{"compound": "TaIrO4", "space_group": "Cmmm", "method": "PBE", "elastic Debye temperature [K]": 388.6}
{"compound": "Al3Ga2InN6", "space_group": "P31m", "method": "r2SCAN", "elastic Debye temperature [K]": 678.8}
{"compound": "BiKO2", "space_group": "R-3m", "system": "on the lattice of RbBiO2", "method": "PBEsol", "elastic Debye temperature [K]": 282.1}
{"compound": "In6PAs5", "space_group": "Cm", "method": "MACE-MPA-0 (machine-learned potential)", "elastic Debye temperature [K]": 222.2}
{"compound": "Rb2P3", "space_group": "Fmmm", "system": "on the lattice of Rb2As3", "method": "PBE", "elastic Debye temperature [K]": 147.6}
{"compound": "AuAg", "space_group": "P-6m2", "method": "LDA", "elastic Debye temperature [K]": 202.8}
{"compound": "ordered GaP0.5As0.25Sb0.25", "space_group": "Amm2", "method": "PBE", "elastic Debye temperature [K]": 334.3}
{"compound": "Al3PAs2", "space_group": "Imm2", "method": "GFN1-xTB (tight binding)", "elastic Debye temperature [K]": 367.6}